Relaxed structures from a DFT study of interstitial H in amorphous SnO2

They can include metastable forms and reference structures, such as a clean host or a free molecule. Learned potentials proposed many of the starting structures, and made any amorphous part.

A periodic cell (HO104Sn52, charge -1), relaxed in r2SCAN:
157
Lattice="12.6788 0 0 0 12.6788 0 0 0 12.6788" pbc="T T T"
O 8.684 4.753 0.297
O 10.516 7.859 0.271
O 1.09 10.563 0.313
Sn 2.251 1.487 0.514
O 10.939 2.713 0.604
Sn 4.138 4.042 0.859
Sn 1.923 8.97 1.128
O 0.245 7.878 1.345
O 11.597 5.709 1.409
O 9.033 11.688 1.423
Sn 10.131 4.356 1.513
O 8.181 9.049 1.457
O 3.778 9.74 1.541
O 6.102 10.895 1.452
Sn 4.176 11.694 1.544
Sn 0.825 4.641 1.636
O 0.853 2.618 1.664
O 6.766 6.679 1.682
Sn 6.15 8.878 1.661
O 12.239 12.434 1.685
O 3.571 2.404 1.879
O 2.378 12.659 1.889
O 5.39 0.538 2.007
O 2.774 5.052 1.994
Sn 7.286 12.561 2.025
Sn 11.744 1.693 2.255
O 5.674 3.879 2.327
O 2.677 7.818 2.737
Sn 9.319 10.107 2.832
O 8.664 4.319 2.893
O 11.497 3.665 2.962
O 7.249 1.698 3.115
Sn 12.032 7.348 3.059
O 1.571 10.101 3.102
Sn 0.976 11.956 3.149
O 9.975 1.358 3.241
Sn 5.168 2.119 3.176
Sn 6.834 5.302 3.209
O 10.294 8.34 3.15
O 0.655 5.702 3.406
O 5.508 8.887 3.58
O 4.139 11.339 3.624
Sn 2.987 6.125 3.782
O 5.067 6.061 3.817
O 10.763 11.117 3.824
O 7.919 11.608 3.751
O 12.623 0.811 3.9
Sn 3.416 9.413 3.871
Sn 8.634 2.735 4.186
O 10.77 6.163 4.231
O 7.527 6.807 4.359
O 8.478 9.265 4.521
O 0.123 8.331 4.572
Sn 11.918 4.601 4.844
O 4.606 1.436 4.869
O 2.917 4.535 4.866
Sn 9.353 7.447 4.941
O 1.998 12.567 4.946
Sn 10.117 12.654 4.859
O 7.186 3.998 5.007
O 3.58 7.739 5.105
Sn 5.644 7.489 5.181
O 0.463 3.088 5.305
O 10.152 3.672 5.334
Sn 3.964 12.303 5.435
Sn 7.423 10.64 5.503
O 8.848 1.387 5.645
Sn 0.752 1.21 5.844
O 3.362 10.277 5.817
O 11.39 0.922 6.134
O 5.897 11.781 6.074
O 0.299 5.473 6.276
O 6.512 9.007 6.265
Sn 12.309 8.978 6.328
O 9.097 11.47 6.309
O 12.578 10.928 6.404
Sn 1.885 4.254 6.544
O 10.358 8.359 6.533
O 2.45 2.275 6.646
O 5.887 6.062 6.585
O 8.949 6.172 6.591
Sn 10.224 2.466 6.934
Sn 7.418 4.829 6.918
O 1.368 8.122 7.075
O 3.995 0.165 7.497
O 2.866 5.664 7.518
O 4.601 7.927 7.476
Sn 3.046 9.191 7.49
O 8.421 3.28 7.735
O 0.89 0.575 7.784
O 11.537 3.549 7.919
O 7.379 0.638 8.056
Sn 5.807 12.138 8.13
Sn 9.612 7.289 8.291
O 7.332 10.652 8.261
Sn 0.201 11.468 8.335
Sn 8.997 11.928 8.316
O 9.92 1.113 8.353
Sn 4.548 6.052 8.365
O 11.576 6.731 8.432
Sn 6.243 8.861 8.371
O 5.939 4.521 8.474
O 7.669 7.584 8.506
O 12.386 9.279 8.498
O 4.715 10.288 8.54
O 2.129 10.694 8.515
Sn 2.743 1.566 8.559
O 10.741 11.143 8.801
O 1.867 3.306 8.93
Sn 0.773 7.563 9.014
O 9.401 5.424 9.142
Sn 8.397 1.947 9.385
Sn 11.564 4.873 9.355
O 2.684 8.118 9.408
O 4.364 2.099 9.731
O 0.811 5.702 9.664
H 11.692 1.15 9.875
O 5.317 7.457 9.894
O 9.804 8.523 9.987
Sn 3.401 11.361 10.005
O 2.358 0.303 10.056
O 3.79 5.044 10.136
O 5.324 12.228 10.128
O 8.623 0.004 10.219
Sn 11.368 9.708 10.221
Sn 5.377 3.735 10.299
O 6.819 2.244 10.446
O 0.092 11.205 10.406
O 9.629 3.081 10.602
O 12.529 3.589 10.727
Sn 1.824 4.301 10.662
O 12.623 8.156 10.858
O 6.87 4.926 11.017
Sn 8.933 5.093 11.053
O 10.923 5.631 11.197
Sn 3.896 8.173 11.157
Sn 11.425 2.032 11.314
O 3.757 10.12 11.413
Sn 5.576 1.002 11.529
O 7.985 10.247 11.528
O 8.121 7.025 11.567
O 10.675 10.465 11.989
Sn 8.941 11.916 12.033
Sn 9.026 8.708 12.099
O 10.657 0.327 12.203
O 0.594 0.97 12.154
O 5.23 2.893 12.228
O 2.581 3.285 12.248
Sn 12.106 6.858 12.335
O 0.926 5.408 12.437
Sn 6.446 6.353 12.401
O 2.474 7.715 12.374
Sn 12.374 11.801 12.388
O 3.898 0.221 12.482
O 5.615 8.228 12.5
O 4.635 5.659 12.594
O 7.245 0.389 12.656

A periodic cell (HO104Sn52, charge -1), relaxed in HSE06:
157
Lattice="12.6788 0 0 0 12.6788 0 0 0 12.6788" pbc="T T T"
O 8.71 4.74 0.289
O 10.521 7.887 0.283
O 1.045 10.55 0.317
Sn 2.25 1.5 0.527
O 10.935 2.686 0.622
Sn 4.157 4.024 0.864
Sn 1.9 8.978 1.121
O 11.593 5.679 1.388
O 0.24 7.862 1.36
O 6.068 10.888 1.409
O 9.011 11.684 1.425
Sn 10.138 4.331 1.507
O 8.176 9.055 1.477
O 3.727 9.772 1.537
Sn 4.166 11.701 1.535
Sn 0.843 4.66 1.619
Sn 6.164 8.889 1.641
O 0.848 2.641 1.677
O 6.79 6.654 1.675
O 12.268 12.463 1.686
O 3.589 2.4 1.885
O 2.379 12.669 1.887
O 5.389 0.516 2.036
O 2.789 5.06 1.973
Sn 7.267 12.532 2.01
Sn 11.753 1.693 2.273
O 5.685 3.861 2.344
O 2.658 7.838 2.731
O 8.665 4.284 2.877
Sn 9.281 10.102 2.87
O 11.47 3.65 2.964
O 7.257 1.665 3.129
Sn 12.026 7.353 3.074
O 1.56 10.12 3.122
Sn 5.185 2.103 3.179
Sn 6.86 5.291 3.197
O 10.292 8.351 3.177
Sn 0.995 11.973 3.153
O 9.993 1.358 3.265
O 0.639 5.696 3.376
O 5.492 8.861 3.527
O 4.125 11.336 3.624
Sn 3.035 6.148 3.725
O 7.819 11.506 3.708
O 5.098 6.056 3.796
O 10.706 11.142 3.827
O 12.591 0.769 3.93
Sn 3.413 9.422 3.854
Sn 8.642 2.721 4.185
O 10.771 6.16 4.229
O 7.546 6.799 4.348
O 0.102 8.32 4.59
O 8.504 9.256 4.593
O 2.944 4.567 4.799
Sn 11.914 4.58 4.808
Sn 10.182 0.009 4.888
O 4.589 1.431 4.857
O 2.009 12.607 4.945
O 7.212 4.002 5.005
Sn 9.365 7.438 4.958
Sn 5.664 7.484 5.145
O 3.611 7.737 5.064
O 0.503 3.08 5.225
O 10.165 3.667 5.337
Sn 3.965 12.297 5.431
Sn 7.431 10.649 5.525
O 8.878 1.397 5.647
O 3.342 10.268 5.807
Sn 0.767 1.231 5.861
O 5.896 11.789 6.066
O 11.413 0.969 6.166
O 0.292 5.439 6.234
O 6.454 9.026 6.232
Sn 12.311 8.955 6.348
O 9.094 11.512 6.3
Sn 1.903 4.28 6.434
O 12.567 10.898 6.421
O 5.902 6.089 6.581
O 8.931 6.181 6.606
O 10.381 8.324 6.552
O 2.411 2.328 6.706
Sn 7.41 4.834 6.909
Sn 10.211 2.494 6.955
O 1.356 8.104 7.099
O 4 0.177 7.485
O 2.891 5.57 7.52
O 4.57 7.916 7.481
Sn 3.03 9.178 7.474
O 8.408 3.291 7.741
O 0.918 0.542 7.77
O 11.513 3.566 7.947
O 7.382 0.638 8.072
Sn 5.811 12.152 8.109
O 7.328 10.662 8.205
Sn 9.614 7.287 8.306
Sn 6.224 8.864 8.327
Sn 0.211 11.454 8.332
Sn 8.998 11.937 8.313
O 9.906 1.125 8.352
Sn 4.539 6.05 8.372
O 5.943 4.551 8.476
O 11.577 6.731 8.453
O 7.689 7.657 8.497
O 12.392 9.275 8.516
O 4.721 10.291 8.509
O 2.133 10.669 8.506
Sn 2.752 1.569 8.591
O 10.734 11.134 8.783
Sn 0.762 7.566 9.05
O 1.833 3.214 9.085
O 9.399 5.437 9.157
Sn 8.398 1.944 9.394
Sn 11.569 4.885 9.377
O 2.672 8.107 9.412
O 4.404 2.092 9.715
O 0.819 5.694 9.662
H 11.683 1.176 9.887
O 5.301 7.474 9.876
O 2.399 0.267 10.044
O 9.821 8.521 10.001
Sn 3.43 11.337 9.957
O 3.797 5.036 10.134
O 5.33 12.229 10.103
Sn 11.366 9.723 10.222
O 8.638 12.677 10.22
Sn 5.381 3.741 10.295
O 6.826 2.25 10.45
O 0.075 11.224 10.391
O 9.614 3.081 10.608
Sn 1.808 4.306 10.704
O 12.485 3.631 10.787
O 12.608 8.157 10.873
O 6.873 4.929 11.026
Sn 8.931 5.092 11.056
Sn 3.895 8.181 11.146
O 10.907 5.668 11.191
Sn 11.415 2.044 11.323
O 3.773 10.119 11.374
Sn 5.567 1.002 11.502
O 8.124 7.021 11.59
O 8.008 10.244 11.551
O 10.686 10.484 11.976
Sn 8.943 11.919 12.039
Sn 9.037 8.702 12.089
O 10.659 0.327 12.2
O 0.607 0.975 12.161
O 5.216 2.885 12.207
O 2.572 3.303 12.289
Sn 12.085 6.862 12.347
O 0.93 5.438 12.438
Sn 6.451 6.345 12.412
O 2.491 7.744 12.377
Sn 12.373 11.818 12.383
O 3.908 0.248 12.5
O 5.604 8.206 12.515
O 7.223 0.372 12.644
O 4.659 5.63 12.606

A periodic cell (HO104Sn52, charge +1), relaxed in r2SCAN:
157
Lattice="12.6788 0 0 0 12.6788 0 0 0 12.6788" pbc="T T T"
O 10.551 7.923 0.258
O 8.68 4.746 0.36
O 1.031 10.601 0.384
Sn 2.224 1.512 0.499
O 10.801 2.713 0.76
Sn 4.141 4.054 0.849
Sn 1.93 8.993 1.125
O 11.605 5.732 1.447
O 0.278 7.858 1.363
O 8.182 9.067 1.439
O 9.064 11.74 1.377
O 3.79 9.767 1.516
O 6.119 10.918 1.488
Sn 4.175 11.722 1.538
O 0.796 2.659 1.626
Sn 10.104 4.443 1.627
Sn 0.852 4.68 1.644
O 12.198 12.529 1.615
O 6.731 6.699 1.682
Sn 6.138 8.898 1.67
O 2.349 0.001 1.861
O 3.538 2.428 1.867
O 5.394 0.573 1.964
O 2.788 5.093 1.97
Sn 7.3 12.587 2.014
O 5.659 3.893 2.327
Sn 11.736 1.737 2.357
O 2.711 7.838 2.723
Sn 9.354 10.094 2.789
O 11.47 3.691 3.036
O 8.641 4.357 2.975
O 7.235 1.714 3.111
Sn 12.044 7.347 3.081
O 10.292 8.311 3.138
O 1.569 10.092 3.083
Sn 0.935 11.93 3.079
Sn 5.145 2.128 3.164
Sn 6.803 5.324 3.215
O 9.956 1.374 3.289
O 0.671 5.707 3.431
O 5.513 8.906 3.601
O 4.132 11.359 3.605
Sn 2.985 6.147 3.78
O 5.055 6.073 3.843
O 10.804 11.113 3.761
O 8.009 11.662 3.755
O 12.647 0.792 3.889
Sn 3.423 9.427 3.87
Sn 8.591 2.734 4.219
O 10.771 6.157 4.261
O 7.516 6.804 4.383
O 8.48 9.273 4.474
O 0.132 8.335 4.582
O 2.895 4.513 4.806
Sn 10.037 12.594 4.816
O 4.598 1.44 4.859
Sn 11.906 4.595 4.886
Sn 9.34 7.448 4.943
O 1.989 12.527 4.932
O 7.158 3.977 5.05
O 3.563 7.744 5.116
Sn 5.632 7.496 5.211
O 0.411 3.044 5.375
O 10.139 3.66 5.419
Sn 3.961 12.308 5.423
Sn 7.418 10.624 5.474
O 8.79 1.349 5.655
Sn 0.744 1.148 5.828
O 3.387 10.276 5.805
O 11.346 0.859 6.09
O 5.908 11.776 6.054
O 0.284 5.413 6.344
O 6.561 8.984 6.283
Sn 12.303 8.975 6.334
O 9.097 11.433 6.307
O 12.582 10.923 6.402
Sn 1.919 4.226 6.498
O 10.345 8.356 6.537
O 2.457 2.243 6.635
O 5.887 6.051 6.597
O 8.945 6.16 6.624
Sn 10.157 2.337 6.901
Sn 7.417 4.807 6.932
O 1.362 8.101 7.073
O 4.012 0.158 7.49
O 2.879 5.613 7.518
O 4.613 7.928 7.467
Sn 3.048 9.178 7.463
O 0.804 0.615 7.806
O 8.484 3.275 7.786
O 7.428 0.637 8.02
O 11.567 3.444 8.025
Sn 5.835 12.14 8.113
H 12.34 2.915 8.315
Sn 4.563 6.048 8.348
Sn 9.595 7.3 8.291
O 7.338 10.648 8.275
Sn 0.213 11.452 8.323
Sn 9.008 11.901 8.315
O 11.566 6.722 8.432
Sn 6.251 8.861 8.386
O 10.009 1.111 8.455
Sn 2.757 1.558 8.542
O 5.969 4.52 8.49
O 12.382 9.265 8.5
O 4.723 10.286 8.532
O 2.136 10.69 8.479
O 7.66 7.562 8.564
O 10.751 11.137 8.813
O 1.749 3.254 8.904
Sn 0.781 7.556 9.01
O 9.453 5.407 9.205
Sn 8.402 1.917 9.41
Sn 11.522 4.955 9.445
O 2.686 8.095 9.392
O 4.323 2.136 9.727
O 0.778 5.681 9.703
O 5.304 7.443 9.903
O 2.345 0.288 10.021
O 9.816 8.508 10
Sn 3.416 11.359 9.966
O 3.776 5.019 10.1
O 5.32 12.254 10.105
Sn 11.371 9.709 10.23
O 8.541 12.647 10.196
Sn 5.384 3.738 10.302
O 6.803 2.236 10.427
O 0.12 11.196 10.395
O 12.459 3.439 10.585
Sn 1.862 4.28 10.62
O 9.636 3.046 10.668
O 12.618 8.142 10.849
O 6.873 4.921 11.048
Sn 8.913 5.099 11.121
Sn 3.877 8.182 11.151
O 10.929 5.57 11.313
O 3.715 10.129 11.396
Sn 5.565 1 11.534
O 7.976 10.229 11.505
Sn 11.343 2.202 11.579
O 8.125 7.012 11.601
O 10.691 0.373 11.849
O 10.672 10.541 11.98
Sn 8.914 11.907 11.998
O 0.53 1.066 12.082
Sn 9.015 8.705 12.1
O 5.226 2.896 12.222
O 2.571 3.29 12.223
Sn 12.383 11.846 12.333
O 0.871 5.347 12.404
Sn 6.407 6.384 12.395
Sn 12.13 6.884 12.364
O 2.442 7.728 12.363
O 3.872 0.236 12.467
O 4.607 5.66 12.544
O 5.6 8.256 12.499
O 7.245 0.396 12.638

A periodic cell (HO104Sn52, charge +1), relaxed in HSE06:
157
Lattice="12.6788 0 0 0 12.6788 0 0 0 12.6788" pbc="T T T"
O 10.553 7.957 0.269
O 8.702 4.723 0.354
O 1.01 10.591 0.362
Sn 2.223 1.524 0.506
O 10.812 2.698 0.775
Sn 4.156 4.035 0.852
Sn 1.908 9.003 1.118
O 11.588 5.723 1.448
O 0.268 7.854 1.377
O 6.085 10.911 1.434
O 9.041 11.736 1.375
O 8.173 9.073 1.459
O 3.744 9.792 1.509
Sn 4.166 11.725 1.525
O 0.798 2.673 1.648
Sn 10.109 4.422 1.625
Sn 0.862 4.692 1.637
Sn 6.146 8.908 1.646
O 12.23 12.544 1.621
O 6.759 6.672 1.676
O 2.353 0.009 1.852
O 3.558 2.419 1.865
O 5.393 0.549 1.99
O 2.798 5.091 1.955
Sn 7.281 12.555 1.998
O 5.67 3.875 2.34
Sn 11.749 1.731 2.372
O 2.691 7.856 2.717
Sn 9.307 10.087 2.836
O 11.449 3.676 3.035
O 8.642 4.322 2.963
O 7.244 1.68 3.123
Sn 12.03 7.346 3.089
O 1.56 10.111 3.092
Sn 0.965 11.95 3.084
Sn 5.162 2.112 3.163
Sn 6.828 5.312 3.202
O 10.282 8.315 3.167
O 9.977 1.369 3.314
O 0.657 5.702 3.407
O 5.498 8.88 3.546
O 4.121 11.353 3.601
Sn 3.03 6.168 3.725
O 7.908 11.56 3.707
O 5.086 6.067 3.819
Sn 3.423 9.433 3.849
O 10.742 11.129 3.771
O 12.604 0.739 3.919
Sn 8.598 2.715 4.218
O 10.774 6.151 4.269
O 7.535 6.79 4.376
O 0.104 8.321 4.596
O 8.502 9.259 4.553
O 4.58 1.435 4.841
O 2.933 4.555 4.759
Sn 11.908 4.576 4.857
O 2.003 12.571 4.923
Sn 10.117 12.627 4.856
Sn 9.352 7.435 4.962
O 7.185 3.976 5.053
O 3.597 7.743 5.074
Sn 5.652 7.49 5.171
O 0.471 3.042 5.26
O 10.158 3.653 5.422
Sn 3.964 12.302 5.415
Sn 7.426 10.637 5.492
O 8.824 1.357 5.659
Sn 0.763 1.177 5.835
O 3.361 10.27 5.791
O 5.907 11.787 6.045
O 11.374 0.915 6.127
O 6.493 9.011 6.247
O 0.281 5.368 6.319
Sn 12.303 8.952 6.35
O 9.096 11.476 6.297
Sn 1.938 4.251 6.406
O 12.565 10.893 6.416
O 5.899 6.08 6.596
O 8.926 6.166 6.644
O 10.366 8.318 6.558
O 2.422 2.295 6.683
Sn 10.146 2.369 6.925
Sn 7.407 4.813 6.923
O 1.349 8.089 7.098
Sn 3.03 9.171 7.447
O 4.013 0.172 7.472
O 2.902 5.526 7.533
O 4.579 7.923 7.472
O 0.841 0.577 7.78
O 8.471 3.287 7.794
O 7.428 0.636 8.037
O 11.566 3.455 8.059
Sn 5.832 12.156 8.09
O 7.33 10.66 8.22
H 12.345 2.94 8.345
Sn 4.557 6.052 8.349
Sn 9.597 7.296 8.309
Sn 6.229 8.868 8.338
Sn 0.22 11.439 8.317
Sn 9.004 11.908 8.313
O 9.99 1.121 8.45
O 5.972 4.551 8.492
O 11.569 6.72 8.457
O 12.385 9.262 8.519
O 4.728 10.295 8.501
O 2.137 10.669 8.473
Sn 2.764 1.565 8.564
O 7.678 7.638 8.551
O 10.738 11.126 8.792
O 1.711 3.175 9.033
Sn 0.77 7.564 9.048
O 9.459 5.415 9.226
Sn 8.399 1.912 9.418
O 2.671 8.091 9.399
Sn 11.527 4.968 9.474
O 4.356 2.139 9.696
O 0.785 5.678 9.712
O 5.285 7.455 9.881
Sn 3.44 11.344 9.926
O 2.381 0.263 10.007
O 9.83 8.505 10.016
O 3.781 5.01 10.105
O 5.322 12.264 10.078
Sn 11.366 9.725 10.231
O 8.565 12.643 10.2
Sn 5.388 3.742 10.295
O 6.806 2.239 10.427
O 0.096 11.221 10.377
O 12.416 3.475 10.642
Sn 1.866 4.288 10.645
O 9.62 3.039 10.678
O 12.6 8.146 10.868
O 6.875 4.921 11.056
Sn 8.91 5.094 11.127
Sn 3.877 8.191 11.138
O 10.912 5.605 11.317
O 3.748 10.129 11.354
Sn 5.561 0.998 11.515
O 8 10.224 11.525
Sn 11.324 2.206 11.592
O 8.127 7.002 11.624
O 10.694 0.383 11.866
O 10.686 10.568 11.967
Sn 8.918 11.907 12.006
O 0.538 1.069 12.095
Sn 9.019 8.694 12.095
O 5.208 2.887 12.198
O 2.56 3.307 12.254
Sn 12.386 11.859 12.331
O 0.862 5.373 12.418
Sn 6.411 6.369 12.409
Sn 12.108 6.892 12.383
O 2.458 7.758 12.363
O 3.882 0.261 12.481
O 5.592 8.229 12.511
O 7.224 0.38 12.625
O 4.628 5.632 12.56

A periodic cell (HO104Sn52, charge +1), relaxed in r2SCAN:
157
Lattice="12.6788 0 0 0 12.6788 0 0 0 12.6788" pbc="T T T"
O 10.534 7.905 0.233
O 8.672 4.748 0.343
O 1.064 10.617 0.313
Sn 2.228 1.492 0.486
O 10.805 2.706 0.745
Sn 4.151 4.004 0.855
Sn 1.918 9.01 1.064
O 0.262 7.874 1.319
O 11.58 5.724 1.398
O 8.193 9.07 1.438
O 6.121 10.911 1.449
O 9.086 11.739 1.365
O 3.772 9.787 1.5
Sn 4.187 11.726 1.508
O 0.806 2.639 1.61
Sn 10.095 4.426 1.612
Sn 6.162 8.899 1.649
O 12.213 12.516 1.623
Sn 0.798 4.658 1.658
O 6.747 6.673 1.725
O 5.425 0.565 1.93
O 3.557 2.387 1.875
O 2.358 12.669 1.85
O 2.771 4.99 2.037
Sn 7.32 12.566 1.996
Sn 11.739 1.726 2.338
O 5.675 3.867 2.337
O 2.709 7.874 2.64
Sn 9.351 10.116 2.804
O 11.532 3.704 3.009
O 8.651 4.315 2.968
Sn 12.029 7.373 3.044
O 7.261 1.677 3.14
O 10.287 8.333 3.127
O 1.564 10.109 3.071
Sn 0.954 11.954 3.1
Sn 5.192 2.087 3.154
Sn 6.827 5.285 3.242
O 9.981 1.371 3.301
O 0.63 5.75 3.381
Sn 3.058 6.22 3.642
O 5.501 8.864 3.556
O 4.16 11.378 3.588
O 7.978 11.615 3.723
Sn 3.43 9.46 3.824
O 10.806 11.133 3.781
O 12.675 0.837 3.893
O 5.043 5.964 3.905
O 10.759 6.166 4.234
Sn 8.614 2.713 4.255
O 7.497 6.798 4.39
O 8.486 9.264 4.489
O 0.134 8.321 4.567
O 4.57 1.459 4.847
Sn 11.898 4.614 4.894
Sn 9.335 7.445 4.944
O 2.007 12.55 4.931
Sn 10.112 12.625 4.867
O 3.572 7.768 5.028
O 7.168 3.976 5.05
O 2.452 5.03 5.088
Sn 5.623 7.492 5.209
O 10.152 3.659 5.373
H 1.693 5.614 5.363
Sn 3.978 12.306 5.416
O 0.41 3.092 5.487
Sn 7.436 10.632 5.48
O 8.868 1.364 5.702
Sn 0.771 1.171 5.845
O 3.388 10.282 5.785
O 5.921 11.791 6.039
O 11.406 0.876 6.136
O 0.269 5.501 6.346
O 6.53 9 6.257
Sn 12.304 8.971 6.317
O 9.119 11.439 6.296
O 12.587 10.92 6.385
O 10.352 8.354 6.529
O 5.873 6.048 6.603
O 8.944 6.166 6.612
O 2.479 2.277 6.666
Sn 7.416 4.819 6.949
Sn 10.27 2.431 6.96
Sn 1.667 4.134 6.969
O 1.364 8.104 7.058
O 4.586 7.92 7.425
O 4.025 0.152 7.482
Sn 3.039 9.192 7.455
O 2.805 5.621 7.622
O 0.896 0.571 7.797
O 8.467 3.282 7.769
O 11.593 3.57 7.907
O 7.423 0.643 8.006
Sn 5.846 12.134 8.105
O 7.347 10.648 8.231
Sn 9.597 7.302 8.292
Sn 0.213 11.443 8.311
Sn 9.02 11.925 8.297
O 10.01 1.124 8.449
Sn 4.532 6.055 8.361
Sn 6.241 8.86 8.353
O 5.932 4.526 8.495
O 11.552 6.731 8.457
O 7.66 7.581 8.531
O 12.39 9.267 8.49
O 4.726 10.28 8.517
O 2.144 10.691 8.487
Sn 2.777 1.508 8.554
O 10.754 11.136 8.793
O 1.83 3.275 8.927
Sn 0.772 7.541 9.001
O 9.389 5.428 9.188
Sn 8.403 1.931 9.38
Sn 11.492 4.875 9.362
O 2.68 8.097 9.386
O 4.336 2.115 9.732
O 0.764 5.652 9.658
O 5.299 7.447 9.86
O 9.806 8.522 10
Sn 3.426 11.338 9.979
O 2.368 0.275 10.058
O 5.332 12.237 10.097
O 3.77 5.03 10.167
Sn 11.373 9.708 10.217
O 8.539 12.65 10.18
Sn 5.375 3.735 10.303
O 6.813 2.243 10.417
O 0.112 11.203 10.379
O 9.657 3.058 10.638
O 12.506 3.441 10.613
Sn 1.833 4.317 10.682
O 12.626 8.143 10.843
O 6.859 4.918 11.058
Sn 8.914 5.114 11.103
Sn 3.893 8.161 11.136
O 10.938 5.549 11.252
O 3.754 10.106 11.399
Sn 5.584 0.993 11.514
Sn 11.355 2.204 11.549
O 7.967 10.236 11.506
O 8.108 7.011 11.606
O 10.696 0.38 11.844
O 10.676 10.542 11.97
Sn 8.923 11.909 11.979
O 0.535 1.052 12.077
Sn 9.005 8.707 12.085
O 5.243 2.88 12.222
O 2.588 3.27 12.226
Sn 12.106 6.866 12.328
O 2.455 7.711 12.342
Sn 12.379 11.848 12.321
O 0.893 5.353 12.42
O 3.886 0.23 12.452
Sn 6.428 6.335 12.45
O 5.61 8.212 12.503
O 7.264 0.396 12.625
O 4.609 5.657 12.643

A periodic cell (HO104Sn52, charge +1), relaxed in HSE06:
157
Lattice="12.6788 0 0 0 12.6788 0 0 0 12.6788" pbc="T T T"
O 10.541 7.927 0.236
O 8.703 4.716 0.336
O 1.025 10.598 0.326
Sn 2.23 1.509 0.49
O 10.828 2.692 0.752
Sn 4.157 3.997 0.85
Sn 1.894 9.009 1.083
O 0.255 7.85 1.343
O 11.57 5.701 1.391
O 6.091 10.902 1.408
O 9.062 11.732 1.366
O 8.187 9.069 1.455
O 3.729 9.802 1.503
Sn 4.178 11.722 1.499
O 0.811 2.664 1.625
Sn 10.106 4.397 1.611
Sn 0.815 4.679 1.646
Sn 6.172 8.905 1.63
O 12.24 12.533 1.631
O 6.754 6.641 1.71
O 2.366 0 1.838
O 3.572 2.388 1.862
O 5.422 0.541 1.95
O 2.783 5.002 2.037
Sn 7.302 12.538 1.985
O 5.677 3.854 2.343
Sn 11.753 1.726 2.352
O 2.683 7.878 2.667
Sn 9.316 10.102 2.84
O 11.501 3.682 3.02
O 8.65 4.287 2.952
O 7.27 1.653 3.139
Sn 5.208 2.076 3.146
Sn 12.015 7.365 3.064
O 10.279 8.33 3.15
O 1.561 10.124 3.09
Sn 0.986 11.972 3.097
Sn 6.849 5.274 3.224
O 9.999 1.367 3.319
O 0.586 5.724 3.372
O 5.494 8.835 3.509
Sn 3.108 6.226 3.633
O 4.151 11.365 3.587
O 7.889 11.529 3.687
Sn 3.433 9.459 3.818
O 10.745 11.15 3.786
O 12.671 0.814 3.905
O 5.073 5.948 3.904
Sn 8.622 2.702 4.247
O 10.758 6.161 4.257
O 7.519 6.789 4.373
O 0.101 8.315 4.584
O 8.508 9.254 4.554
O 4.57 1.441 4.821
Sn 11.899 4.596 4.881
O 2.017 12.568 4.927
Sn 10.147 12.648 4.891
O 7.191 3.98 5.046
O 2.439 5.045 5.043
Sn 9.346 7.435 4.967
O 3.623 7.767 5.011
Sn 5.658 7.486 5.178
H 1.659 5.6 5.301
O 10.155 3.656 5.377
Sn 3.98 12.298 5.409
O 0.421 3.085 5.477
Sn 7.44 10.64 5.496
O 8.881 1.373 5.697
Sn 0.779 1.177 5.848
O 3.371 10.274 5.781
O 5.92 11.793 6.035
O 11.415 0.904 6.148
O 6.488 9.018 6.232
O 0.274 5.468 6.333
Sn 12.302 8.956 6.337
O 9.108 11.474 6.293
O 12.575 10.895 6.409
O 5.9 6.085 6.611
O 8.917 6.182 6.635
O 10.368 8.326 6.553
O 2.475 2.286 6.667
Sn 1.685 4.141 6.95
Sn 7.411 4.818 6.938
Sn 10.254 2.448 6.969
O 1.352 8.105 7.086
O 4.568 7.928 7.449
Sn 3.026 9.187 7.45
O 4.03 0.155 7.466
O 2.862 5.58 7.586
O 0.912 0.548 7.778
O 8.452 3.289 7.776
O 11.553 3.578 7.934
O 7.426 0.64 8.026
Sn 5.847 12.149 8.088
O 7.341 10.663 8.198
Sn 9.595 7.303 8.313
Sn 6.226 8.875 8.321
Sn 0.22 11.436 8.314
Sn 9.018 11.93 8.3
O 9.99 1.128 8.437
Sn 4.542 6.067 8.37
Sn 2.786 1.523 8.541
O 5.944 4.56 8.499
O 11.548 6.734 8.479
O 7.677 7.659 8.546
O 12.391 9.269 8.514
O 4.734 10.295 8.504
O 2.148 10.68 8.485
O 10.745 11.132 8.788
O 1.815 3.277 8.915
Sn 0.757 7.555 9.036
O 9.39 5.442 9.211
Sn 8.403 1.928 9.386
Sn 11.496 4.886 9.374
O 2.661 8.098 9.397
O 4.347 2.14 9.679
O 0.771 5.653 9.653
O 5.277 7.46 9.862
Sn 3.445 11.348 9.941
O 2.396 0.279 10.026
O 9.822 8.522 10.021
O 5.329 12.264 10.074
O 3.77 5.017 10.156
Sn 11.372 9.724 10.226
O 8.565 12.65 10.188
Sn 5.379 3.736 10.289
O 6.81 2.24 10.411
O 0.099 11.222 10.372
O 9.654 3.049 10.644
O 12.5 3.448 10.627
Sn 1.836 4.313 10.666
O 12.609 8.143 10.861
O 6.861 4.913 11.07
Sn 8.914 5.107 11.112
Sn 3.881 8.188 11.129
O 10.936 5.555 11.251
O 3.767 10.126 11.36
Sn 5.592 0.99 11.513
O 7.997 10.233 11.53
Sn 11.353 2.21 11.555
O 8.113 6.998 11.635
O 10.708 0.391 11.857
O 10.692 10.568 11.965
Sn 8.937 11.91 11.988
O 0.551 1.052 12.09
Sn 9.012 8.693 12.079
O 5.22 2.872 12.193
O 2.576 3.284 12.227
Sn 12.091 6.863 12.341
Sn 12.385 11.86 12.327
O 0.891 5.371 12.422
Sn 6.417 6.334 12.445
O 2.469 7.748 12.354
O 3.899 0.251 12.463
O 5.6 8.2 12.515
O 7.251 0.382 12.618
O 4.616 5.636 12.641
